r2SCAN run on Ga vacancy with added H near the interface of Al2SiO5 on GaN(0001), 3.5 Å into the GaN from its (0001) gallium-face interface with Al2SiO5 (interface 1) (remark: one site in one model; the defect moves or rebonds away from this site; this method missed its lab check) finished: N–H interatomic distance, q = +3 = 1.047 Å, harmonic-approximation N-H stretch wavenumber ν̃ at q = +3 = 2807 cm^-1, fundamental N-H stretch frequency (anharmonic), charge state +3 = 2321 cm^-1, harmonic ω(N-D) at charge state +3 = 2051 cm^-1, anharmonic N–D stretching-mode wavenumber (q = +3) = 1807 cm^-1
r2SCAN run on NH2-decorated Ge dangling bond with three Ge back-bonds near the GeO2/Ge(001) interface, depth in Ge = 1.4 Å, relative to interface 2 (remark: one site in one model; the passivant also bonds to other atoms; its depth differs with its charge; this method missed its lab check) finished: N–H interatomic distance, q = 0 = 1.026 Å, harmonic-approximation N-H stretch wavenumber ν̃ at q = 0 = 3314 cm^-1, fundamental N-H stretch frequency (anharmonic), charge state 0 = 3122 cm^-1, harmonic ω(N-D) at charge state 0 = 2422 cm^-1, anharmonic N–D stretching-mode wavenumber (q = 0) = 2320 cm^-1
r2SCAN run on two-Si-coordinated N dangling bond with extra H near the interface of Si3N4 and the polar faces of Al0.25Ga0.75N, 2.8 Å into amorphous Si3N4 from interface 1 (metal-polar Al0.25Ga0.75N(0001)/Si3N4) (remark: one site in one model; this method missed its lab check) finished: N–H interatomic distance, q = 0 = 1.029 Å, harmonic-approximation N-H stretch wavenumber ν̃ at q = 0 = 3180 cm^-1, fundamental N-H stretch frequency (anharmonic), charge state 0 = 2932 cm^-1, harmonic ω(N-D) at charge state 0 = 2324 cm^-1, anharmonic N–D stretching-mode wavenumber (q = 0) = 2192 cm^-1
r2SCAN run on Ga vacancy with added H near the interface of Al2O3 on GaN(0001), 0.8 Å into the GaN from its (0001) gallium-face interface with Al2O3 (interface 1) (remark: one site in one model; this method missed its lab check) finished: N–H interatomic distance, q = -1 = 1.028 Å, harmonic-approximation N-H stretch wavenumber ν̃ at q = -1 = 3323 cm^-1, fundamental N-H stretch frequency (anharmonic), charge state -1 = 3150 cm^-1, harmonic ω(N-D) at charge state -1 = 2428 cm^-1, anharmonic N–D stretching-mode wavenumber (q = -1) = 2335 cm^-1